Crystal & System & Method & Remark & Result \\
\hline
clean surface of InGaZnO4 in the amorphous phase & surface Ga atom (bonded to 4 O, and to F of the adsorbate; 2.2 Å below the adsorbate-free surface's top heavy atom) beside intact adsorbed SiF4, adsorbed at an areal density of 0.86/nm² & r²SCAN ΔSCF on r²SCAN+rVV10 geometries & its lab check passed, but had no case like this; one small patch, and a learned potential made the glass; its calibration, in a metal, may not carry over & Ga 2p3/2 XPS peak position on a binding-energy scale zeroed at the adsorbate-free surface's vacuum level and calibrated with one measured line 1123.83 eV \\
Si(110) slab with H atoms on the remaining surface sites & loss peak (mostly the antisymmetric C-H stretch of CH3 bonded to Si) in the infrared difference spectrum (after less before, reacting groups only, field normal to the surface, 20 cm-1 line width) of the step SiH2CH3* → SiH* + CH4(g) (at two bonded surface atoms (Si-SiH2CH3 and Si-H)), cell area 1.3 nm² & r²SCAN+rVV10 & the product may have lower forms & harm. freq. 3115 cm^-1 \\
Ti3AlC(001)/m-HfO2(001)/Ti3AlC(001) stack & O atom (bonded to 3 Hf at 2.06 to 2.22 Å; 3.0 Å from the defect's centre; 3.2 Å into the monoclinic HfO2(001) from the electrode's outer plane) at interstitial O (2.1 Å into the monoclinic HfO2(001) from the electrode's outer plane) in a stack & LAK ΔSCF on r²SCAN geometries & atoms' shifts narrowly missed their lab check; one small model of the interface; includes a wider rearrangement of the stack; the stack's own moments are left out & O 1s binding energy shift with respect to the same atom without the defect -0.23 eV \\
V_O in amorphous In-Zn-O (In:Zn = 5:1 at. ratio) & mean across sites & r²SCAN + transition-state theory & a learned potential made the glass; not checked against measurements & log₁₀ Γv (Γv in s⁻¹), minimum-barrier vacancy hop, charge +2, T = 100 °C 5.8; log₁₀ Γv (Γv in s⁻¹), minimum-barrier vacancy hop, charge +2, T = 250 °C 7.7; log₁₀ Γv (Γv in s⁻¹), minimum-barrier vacancy hop, charge +2, T = 400 °C 8.9 \\
reaction Al(MeCp)Cl* → Al(MeCp)* + Cl* on Al/Sc-terminated Al3Sc(111) & - & r²SCAN+rVV10//rev-vdW-DF2 & the same calculation in rev-vdW-DF2 missed its lab check & activation energy from the adsorbed reactant 0.04 eV \\
HBr on clean AlN(10-10) & coverage 1.08 per nm², reacted: split into Br (on Al) and H (on N), 1 Br-H bond opened & r²SCAN+rVV10 & not checked against measurements; other products may be lower & reactive adsorption energy from the gas (negative if exothermic) -3.52 eV \\
gaseous Rh(PF3)2⁻ & singlet, anion of: bis(trifluorophosphine)rhodium & ωB97X-D3(BJ) & - & net Hirshfeld charge on the Rh atom -0.20 e; Hirshfeld charge on each trifluorophosphine ligand -0.40 e \\
the reaction SiH3Cl* → SiH2Cl* + H* on Si-terminated tetragonal MoSi2(112) precovered with 14.5 F per nm² & 1.24 nm² cell & harmonic transition-state theory on optB88-vdW//rev-vdW-DF2 & the same calculation in rev-vdW-DF2 missed its lab check on clean surfaces' barriers; the surface itself rearranges; the layer rearranges into a higher form than its reference, and a lower one may exist; the layer has a lower arrangement that the search missed; may include a further rebuilding of the surface & log10 of the site-normalized backward rate constant in s⁻¹ at unit coverages, 300 °C 1.2 \\